Simulation summary

According to DFT-r2SCAN, V3GeC2 in No. 194 has a number of electrons in occupied 3d states per V atom of 3.9, a vanadium 3d band centre (filled states only, Fermi level at zero) of -3.16 eV, a number of electrons in occupied 4s states per Ge atom of 1.5, a germanium 4s band centre (filled states only, Fermi level at zero) of -9.22 eV, a number of electrons in occupied 4p states per Ge atom of 2.8 and a germanium 4p band centre (filled states only, Fermi level at zero) of -4.09 eV.

According to DFT-r2SCAN, La2Pd5Zn4 in Fmmm has a number of electrons in occupied 3d states per Zn atom of 10 and a zinc 3d band centre (filled states only, Fermi level at zero) of -7.44 eV.